Q: What does r2SCAN give for ZnHg3Te4 [No. 160] (remark: doubtful)?
A: The lattice thermal conductivity (κ_xx + κ_yy + κ_zz)/3 at room temperature is 0.925 W/(m·K), the κ_L along the c axis at room temperature is 0.687 W/(m·K) and the isotopically pure lattice thermal conductivity κ_pure at room temperature, averaged over x, y and z is 0.929 W/(m·K).